With r²SCAN, we obtain for a (110)-oriented surface of Co2Fe3NiPt4 in Pmm2, no. 25 (8.6 Å film) a vacuum work function of 4.9 eV.